| Compound | Symmetry | Case | Functional | Remark | Result | experiment |
|---|---|---|---|---|---|---|
| LiCuIn<sub>2</sub>Te<sub>4</sub> | I-42m | - | DFT-PBEsol | - | B<sub>0</sub> 37 GPa | - |
| Cd<sub>4</sub>In<sub>6</sub>O<sub>12</sub>Te | I-43m | - | SevenNet-0 (machine-learned potential) | - | B<sub>0</sub> 70 GPa | - |
| ZrZnSb<sub>2</sub> | Amm2 | - | SCAN | doubtful | Fermi velocity averaged over the Fermi surface 5.591 10⁵ m/s | - |
| Co<sub>3</sub>N | P6<sub>3</sub>22 | - | DFT-PBEsol | - | volume per atom 9.2 Å^3/atom | - |
| Be<sub>2</sub>CdZnSe<sub>4</sub> | R3m | - | DFT (r2SCAN) | - | formation energy per atom -0.78 eV per atom | - |
| β-ZrSi | - | - | hybrid DFT (HSE06) | - | calculated band gap E<sub>g</sub> 0.00 eV | ZrSi (phase not stated): band gap 0 eV (metallic, no gap) |
| Mg<sub>4</sub>Cd<sub>2</sub>TeSe<sub>5</sub> | P1 | - | DFT (LDA) | - | hole effective mass (harmonic mean over directions) 0.396 m₀; Mg<sub>2</sub>CdTe<sub>3</sub>–Mg<sub>2</sub>CdSe<sub>3</sub> mixing energy (Cc endmembers as reference) 8.775 meV per atom | - |
| YGa<sub>4</sub>AlN<sub>6</sub> | P3m1 | - | RPA@r2SCAN | - | formation energy per atom -0.83 eV per atom | - |
| Ti<sub>4</sub>NbCo<sub>3</sub> | P4/mmm | - | PET-OMat-S (machine-learned potential) | - | volume per atom 14.3 Å^3/atom | - |
| LuGa<sub>2</sub>AlO<sub>6</sub> | R-3 | - | MACE-MPA-0 (machine-learned potential) | - | c<sub>44</sub> 62.46 GPa; Poisson's ratio from the Hill-averaged bulk and shear moduli 0.273; polycrystalline longitudinal sound velocity 6.444 km/s; polycrystalline shear wave velocity 3.603 km/s; Debye temperature derived from elastic moduli 537.6 K | - |
| BiScO<sub>2</sub>S | P4mm | - | DFT-PBEsol | without LO-TO splitting | top zone-centre optical mode 533 cm-1 | - |
| BaCuGa<sub>2</sub> | R-3m | - | vdW-DF3-opt2 | - | calculated band gap E<sub>g</sub> 0.00 eV | - |
| Sr<sub>2</sub>BiTaO<sub>6</sub> | Fm-3m | - | G0W0+BSE | - | refractive index at λ = 589 nm from the Bethe–Salpeter equation 2.359 | - |
| ZnMnF<sub>6</sub> | R-3 | cell parameters taken from ZnIrF<sub>6</sub> | DFT-PBEsol | - | calculated band gap E<sub>g</sub> 1.90 eV | - |
| CsKRb<sub>2</sub>Mg<sub>4</sub>Sb<sub>4</sub> | I4mm | - | vdW-DF3-opt1 | - | conduction-band effective mass 0.28 m₀ | - |
| NbTi<sub>2</sub>C<sub>2</sub>N | P3m1 | - | vdW-DF3-opt2 | - | volume per atom 10.3 Å^3/atom | - |
| K4SSe | P4/mmm | - | DFT (r2SCAN) | without LO-TO splitting | top zone-centre optical mode 171 cm-1 | - |
| Pt<sub>4</sub>Pb | I4/m | - | PET-MAD-S 1.6 (machine-learned potential) | without LO-TO splitting | top zone-centre optical mode 138 cm-1 | - |
| Cs<sub>2</sub>NaZnF<sub>6</sub> | Fm-3m | under 4 GPa | DFT (LDA) | doubtful: the average over energy may be far from the value at the Fermi level itself, and can even change the other way | electronic density of states near the Fermi level (within about 0.2 eV) 1.364 states/eV per atom | - |
| Rb<sub>2</sub>InBiIBr<sub>5</sub> | P1 | - | PET-OMat-S (machine-learned potential) | without LO-TO splitting | top zone-centre optical mode 139 cm-1 | - |
| delta-TaNi<sub>3</sub> | - | - | DFT-PBEsol | - | formation energy per atom -0.38 eV per atom | - |
| AuTlI<sub>2</sub>Br<sub>2</sub> | C2/c | - | rVV10 | - | B<sub>0</sub> 18 GPa | - |
| CaAl<sub>2</sub>C<sub>2</sub> | P-3m1 | - | DFT-PBEsol | - | B<sub>0</sub> 130 GPa | - |
| ScCu<sub>4</sub>Ga | F-43m | - | PET-OMAD-S (machine-learned potential) | without LO-TO splitting | top zone-centre optical mode 339 cm-1 | - |